formula, system, theory, net atomic charge of Ca from Bader analysis [e], nearest-neighbor Ca–Se distance [Å], nearest-neighbor Ca–Hf distance [Å]
one Ca atom on a free-standing octahedral (1T) HfSe2 monolayer missing one Se atom from its upper face, at its adsorption site for approach from above, r2SCAN+rVV10, 1.36, 2.85, 3.45